Simulation summary

| Crystal | Space group | Case | Functional | Result |
|---|---|---|---|---|
| AlSi2S | P-3m1 | neutral S vacancy, S-rich | HSE06 hybrid DFT | formation energy 4.41 eV |
| K19BaO(CN2)8F3 | Cm | - | derived from HSE06, and from the study of self-trapping (r2SCAN+rVV10, with the carrier's self-interaction removed), with any spin-orbit correction | computed band gap (including any spin-orbit correction) minus the self-trapped hole level depth 2.85 eV |